dimorphite (As4S3), 1.5 GPa | r²SCAN+D3(BJ) | theoretical smallest direct gap 1.914 eV
FeNbO6Pb2 [#225], uniaxial [110] strain of +1.6% | r2SCAN (remark: not the ground state) | volume 12.9 Å³ per atom
SiZr2 [#140], uniaxial [001] strain of +0.75% | LAK | density of states within about 0.2 eV of the Fermi level 0.451 states/eV per atom
CoNi6PtSi8 [#6], under biaxial strain of -3% in the (001) plane | r2SCAN (remark: doubtful) | energy relative to the unstrained cell 18.34 meV/atom
Co6MnSc4Ti [#164] | r2SCAN (remark: doubtful) | density 6.046 g/cm³ | mean distance to the nearest neighbour 2.577 Å | lattice constant a 5.062 Å | lattice constant c 7.876 Å | mean distance from the Co site to its 12 nearest neighbours 2.707 Å
HfSb [#198] | HSE06 | bulk modulus 120 GPa
Cl5ScSn [#71] | WC | mean electron effective mass 0.72 electron masses
Co8Ir2Ni [#12] | PET-OMat-S (machine-learned potential) | lowest optical phonon at the zone centre (negative if imaginary) 108.0 cm⁻¹
Hf2Zr2Se7Te [Pm] | r²SCAN+D3(BJ) | formation energy -1.50 eV per atom
WAs [Pnma], +3% biaxial strain in the (001) plane | HSE06 | density of states within about 0.2 eV of the Fermi level 0.298 states/eV per atom | energy relative to the unstrained cell 21.35 meV/atom | mean in-plane stress, positive in tension 6.661 GPa
Te3W [#63], lattice parameters set to NbTe3 values | r²SCAN+rVV10 | mean distance to the nearest neighbour 2.809 Å | mean distance from the W site to its 8 nearest neighbours 2.861 Å
bcc Rh | PBEsol | mean Fermi velocity 3.415 10⁵ m/s | spin polarisation near the Fermi level -28.94 % | energy relative to the fcc structure 383.9 meV/atom
BaO3Zr [#140], applied [110]–[001] shear of +4.5% | HSE06 | theoretical smallest direct gap 4.570 eV | energy relative to the unstrained cell 8.560 meV/atom | shear stress 4.151 GPa [expt.: unstrained BaO3Zr (cubic perovskite, Pm-3m): smallest direct gap = 5.3 eV (Γ-Γ)]
Sn4S6TeSe [Pm], on the lattice of W4S6TeSe | vdW-DF2 | density of states within about 0.4 eV of the Fermi level 0.358 states/eV per atom
Cs2F5KOSn [#107], uniaxial [110] strain of -0.8% | HSE06 | theoretical smallest direct gap 4.724 eV | energy relative to the unstrained cell 0.297 meV/atom | uniaxial stress, positive in tension -0.466 GPa
Ca2TeSe [P4/mmm] | evGW0@r²SCAN | theoretical band gap 1.64 eV